Computed values

## WIr2Al (space group P4/mmm)
DFT (PBEsol) results
bulk modulus B: 298 GPa